Computed values

formula & symmetry & system & theory & remark & substitutional energy [eV] \\
\hline
LaCuHf2N4 & Cmcm, no. 63 & Y substitutional on La (YLa), 1 in 6 & DFT-r2SCAN & - & 0.00 \\
AgBiF5 & C2/c, no. 15 & Hg substitutional on Ag (HgAg), 1 in 4 & PET-OMat-S (machine-learned potential) & - & -0.57 \\
MnPd5As & P4/mmm, no. 123 & Si substitutional on As (SiAs), 1 in 4 & r2SCAN+rVV10 & - & -0.64 \\
WTe2 & - & Sb substitutional on Te (SbTe) in a sheet, 1 in 24 & DFT-HSE06 & doubtful: it includes the strain energy of another functional's geometry & 1.45 \\